Relaxed structures from a DFT study of the etch step (*N)2(*NH)HfF + HF(g) → (*N)2HfF2···*NH2 (HF adding across the Hf-N back bond (to *NH); Hf in place of the reacting Si atom; the site also has a dative bond to *NH) on β-Si3N4(0001) with 6.0 NH2 and 6.0 NH per nm²

They can include metastable forms, forms that only their symmetry keeps from distorting, and reference structures, such as a clean host or a free molecule. Many lattices were held, and may come from another functional. Learned potentials proposed many of the starting structures, and made any amorphous part.

A slab (2 F, 44 H, 1 Hf, 68 N and 44 Si atoms), relaxed in r2SCAN+rVV10 with the first 60 atoms held:
159
Lattice="13.1581 0 0 -6.5791 11.3953 0 0 0 25" pbc="T T F"
H 10.907 0.976 6
H 6.859 1.361 6
H 1.971 1.461 6
H 4.328 4.775 6
H 0.28 5.159 6
H 8.55 5.26 6
H -2.251 8.573 6
H 6.859 8.958 6
H 1.971 9.058 6
H 4.546 1.866 6.36
H -0.657 2.727 6.36
H 9.269 3.005 6.359
H -2.033 5.664 6.36
H 5.922 6.525 6.36
H 2.689 6.803 6.359
H 4.546 9.463 6.36
H -0.657 10.323 6.36
H -3.89 10.602 6.359
N 8.772 0 7.197
Si 10.487 0.212 7.197
Si 7.731 1.379 7.197
Si 1.52 2.207 7.197
N -0.203 2.392 7.197
N 4.609 2.426 7.197
N 8.752 2.779 7.197
N 2.193 3.798 7.197
Si 3.908 4.011 7.197
Si 1.152 5.177 7.197
Si 8.099 6.006 7.197
N -1.97 6.225 7.197
N 6.376 6.191 7.197
N 2.173 6.577 7.197
N -4.386 7.597 7.197
Si -2.672 7.809 7.197
Si 7.731 8.975 7.197
Si 1.52 9.804 7.197
N -0.203 9.989 7.197
N 4.609 10.023 7.197
N -4.406 10.375 7.197
N 4.386 0 8.649
N 10.985 1.02 8.649
N 1.97 1.372 8.649
N 6.783 1.406 8.649
Si 5.059 1.591 8.649
Si -1.152 2.42 8.649
Si 9.251 3.586 8.649
N -2.193 3.799 8.649
N 4.406 4.818 8.649
N 0.203 5.205 8.649
N 8.549 5.171 8.649
Si -1.52 5.389 8.649
Si 5.427 6.218 8.649
Si 2.672 7.384 8.649
N 4.386 7.597 8.649
N -2.173 8.617 8.649
N 1.97 8.969 8.649
N 6.782 9.003 8.649
Si 5.059 9.188 8.649
Si -1.152 10.017 8.649
Si -3.908 11.183 8.649
N 8.766 0.023 10.133
Si 10.49 0.217 10.108
Si 7.727 1.412 10.114
Si 1.508 2.208 10.096
N -0.22 2.399 10.105
N 4.61 2.411 10.097
N 8.754 2.812 10.109
N 2.196 3.803 10.148
Si 3.914 4.002 10.114
Si 1.159 5.192 10.117
Si 8.084 5.994 10.105
N -1.948 6.209 10.102
N 6.361 6.191 10.095
N 2.18 6.598 10.101
N 8.772 7.577 10.135
Si -2.665 7.788 10.099
Si 7.74 8.958 10.087
Si 1.52 9.819 10.099
N -0.204 9.975 10.082
N 4.614 10.021 10.091
N -4.361 10.313 10.054
N 2.002 1.289 11.421
Si 5.039 1.555 11.542
Si 5.071 9.196 11.546
Si -1.14 9.976 11.534
Si -3.869 11.156 11.463
N 10.991 1.008 11.567
N 6.77 1.457 11.579
Si -1.136 2.405 11.595
Si 9.258 3.62 11.572
N 4.435 4.784 11.583
N 0.239 5.225 11.59
N 8.537 5.197 11.574
Si -1.485 5.388 11.572
Si 5.413 6.214 11.552
Si 2.665 7.432 11.551
N 4.39 7.608 11.623
N -2.175 8.596 11.552
N 1.966 9.008 11.558
N 6.805 9.054 11.557
N -2.165 11.349 11.592
N -2.179 3.803 11.665
N 4.326 2.326 12.93
N -2.032 6.264 12.938
N 6.436 6.289 12.916
N 2.173 6.591 12.948
N -0.159 9.998 12.923
N 4.571 10.058 12.937
Si 10.469 0.234 13.028
Si 7.724 1.383 13.031
N -0.157 2.369 13.003
N 8.746 2.752 12.957
Si 8.122 6.068 13.02
Si -2.665 7.842 13.029
Si 7.758 9.048 12.99
Si 1.531 9.82 13.044
N -4.402 10.455 12.952
Si 3.94 4.029 13.081
Si 1.168 5.207 13.073
N 8.763 0.015 13.162
N -4.386 7.674 13.193
Hf 1.806 1.937 13.341
N 2.263 3.929 13.352
H 9.51 2.679 13.632
H -2.421 5.634 13.639
H -3.634 10.368 13.624
H -0.501 3.08 13.656
H 2.882 6.671 13.673
H 5.962 6.761 13.685
H 4.317 9.405 13.676
H -0.578 10.564 13.654
H 4.783 1.949 13.763
N 6.713 1.397 14.441
H 5.632 4.979 14.427
N 8.663 5.245 14.434
N -2.225 8.743 14.435
N 10.874 1.105 14.457
H 8.409 4.272 14.539
N 4.711 4.572 14.508
N 0.134 5.159 14.452
N 1.842 9.053 14.546
N 6.802 9.198 14.492
H 6.368 10.122 14.508
H 11.831 1.369 14.636
H -0.546 5.893 14.584
H 1.581 8.076 14.593
H -1.242 8.877 14.632
H 6.436 2.296 14.821
H 5.746 8.388 14.783
F 4.861 7.798 14.973
H 2.724 9.174 15.025
F 1.988 1.149 15.124
H 7.026 0.798 15.195
H 4.165 5.083 15.187
H 10.379 0.834 15.296
H 0.597 4.912 15.317
H 8.583 5.752 15.305
H -2.721 8.466 15.273
H 7.452 9.165 15.276
